DFT results

We ran LAK on r2SCAN geometries on a Zn atom (bonded to 4 O at 1.99 to 2.13 Å) in low-density non-crystalline InGaZnO₄ (mass density 4.75 g/cm³) (non-defective cell, melt-quench realization 7) (remark: such values missed their lab check; a learned potential made the glass; the sign means little, as η is near 1) and found that its quadrupole coupling C_Q of ⁶⁷Zn is -15.6 MHz. When an O atom (bonded to 4 Ga; 2.88 Å from the defect) at an O vacancy holding one H (charge -1; as H on metal; the missing O was bonded to 3 Ga; nearest metals Ga at 1.8 Å, Ga at 2.2 Å, Ga at 2.4 Å, Ga at 2.8 Å and Zn at 3.2 Å) in a-InGaZnO (In:Ga:Zn = 1:4:1) is calculated with LAK on r2SCAN geometries (remark: such values missed their lab check; a learned potential made the glass; it may ionize in a larger cell; metals trap two of the electrons, and in HSE06 such forms are almost never as stable as charge +1), the quadrupole coupling C_Q of ¹⁷O is 2.55 MHz. When the band of the Mo-F stretch of F bonded to Mo (mixed with the bend of OH bonded to two Al; the lower in wavenumber of 2 such; one mode per cell) at the reacting site before the step O-H* + O-MoF5* → (O)2MoF4* + HF (earlier: MoF6 binds at O-H and loses F as HF) on hydroxylated α-Al2O3(0001), with 15.3 bridging OH per nm² (1.4 nm² cell) is calculated with r2SCAN+rVV10, the mean length of the stretching bonds is 1.891 Å and the Cartesian force constant between the bond's two atoms (along the bond) is 17.9 eV/Å². We ran rev-vdW-DF2 on the reaction TaCp(CO)2* → TaCp(CO)* + CO* on Al-terminated Al3Ta(110) and found that its Ta-C distance in the transition state (breaking bond) is 2.52 Å, its magnitude of the transition state's imaginary frequency (rigid slab) is 97 cm-1, its net Bader charge on the adsorbate in the transition state is -2.25 e and its zero-point correction to the forward barrier is -0.04 eV. When the Hf-for-Nb substitution at a (11-20)-plane 180° domain wall in the R3c phase of LiNbO₃ (Y domain wall, defect in charge state -1 at fractional (0.5, 0.5, 0.5) of the non-polar rhombohedral parent cell, 82 Å² of wall area per defect) is calculated with r2SCAN on r2SCAN+rVV10 geometries (remark: not checked against measurements), the barrier for the same area of wall without the defect is 0.214 eV. We ran HSE06 on a F interstitial defect adjacent to a H interstitial defect in monoclinic ZrO₂ [P2₁/c, no. 14] (ground-state configuration in each charge state) (remark: the pair may not be bound; it may have changed its form; not checked against measurements) and found that its change in formation energy at -2% biaxial strain in the (001) plane (charge -2, Fermi level at the valence band top) is 302 meV. We ran r2SCAN molecular dynamics on the recoil ejection of O from the surface of initially bare TiN(100), then modified (N replaced by 2 O: 8.4 per nm²) (single trajectory, topmost O bonded to 2 Ti atoms of the slab and given 11.01 eV of kinetic energy along the outward normal, 0.71 nm² supercell, T = 0 K) and found that its greatest force pulling the O back is 5.84 eV/Å, its rise of the O at the greatest force is 0.98 Å, its angle of its flight from the normal (as the O comes clear) is 12 degrees, its kinetic energy of its lateral motion (as the O comes clear) is 0.05 eV, its kinetic energy of the slab (as the O comes clear) is 0.78 eV and its largest displacement in the slab (as the O comes clear) is 0.29 Å. When YCu₂Sn₂ [P4/nmm, no. 129] (cell and coordinates from the r²SCAN meta-GGA) is calculated with r2SCAN+SOC + Boltzmann transport with a constant relaxation time (remark: the same calculation in r2SCAN missed its lab check on Hall coefficients for a constant mean free path), the ordinary weak-field Hall coefficient at 295 K (negative if electron-like) (field along a) is 1.76 ×10⁻¹⁰ m³/C, the ordinary weak-field Hall coefficient at 295 K (negative if electron-like) (field along c) is 1.33 ×10⁻¹⁰ m³/C and the ordinary weak-field Hall coefficient at 295 K (negative if electron-like) (averaged over directions) is 1.62 ×10⁻¹⁰ m³/C. We ran HSE06 + transition-state theory with a kT/h prefactor on a threefold-coordinated N with a dangling bond (bonded to three Ga) near SiO₂/GaN interfaces on polar GaN faces (1.0 Å into the GaN from interface 2, the N face, (000-1), of GaN against SiO2, total charge 0, reaction: N• + H2 → N-H + H) (remark: one path at one site in one model; the products have a lower arrangement; not checked against measurements) and found that its log10 of the zero-point-corrected reverse rate per second (at 125 °C) is 0.6 and its log10 of the zero-point-corrected reverse rate per second (at 400 °C) is 5.9. When the reaction C4H10O3P* + H2 → BuPO3H2 + H* at a full inhibitor layer of butylphosphonic acid (bound by BuPO3H2 + OH* → PC4H10O3* + H2O; 3.4 per nm²) on amorphous SiO₂ surface with an OH density of 4.1 nm⁻² (1.45 nm² periodic slab model) is calculated with ωB97M-V//r2SCAN+rVV10 (remark: r2SCAN+rVV10 missed its lab check on layers' densities and losses; one patch of a glass that a learned potential made; the slab has a lower form), the activation barrier (from the adsorbed state) is 1.68 eV, the transition-state energy (relative to the separated reactants) is 1.53 eV, the reaction energy (from the separated reactants to the adsorbed products) is 0.59 eV, the reaction energy (from the separated reactants to the separated products) is 1.97 eV and the desorption energy of the gaseous product is 1.37 eV. We ran r2SCAN on r2SCAN+rVV10 geometries on a surface Co atom (bonded to 9 Co, and to C of the adsorbate; level with the adsorbate-free surface's top heavy atom; one of 2 alike) beside reacted EtI (split into C2H5 (on Co) and I (on Co)) on bare Co(0001) (coverage 1.19 per nm²) (remark: other products may be lower) and found that its Bader charge of Co (ground state) is 0.10 e, its Bader charge of Co (with the core hole, counting its charge) is -0.02 e, its local spin moment of Co (ground state) is 1.79 μB and its local spin moment of Co (with the core hole) is 0.47 μB. When O_1 on Cu(100) is calculated with r2SCAN+rVV10, the distance to the nearest Cu atom (at the easiest hop's saddle) is 1.80 Å, the height above the clean surface's outermost atom (at the easiest hop's saddle) is 1.30 Å, the Bader charge (at the easiest hop's saddle) is -0.96 e and the magnitude of its Hirshfeld spin moment (at the easiest hop's saddle) is 0.00 μB.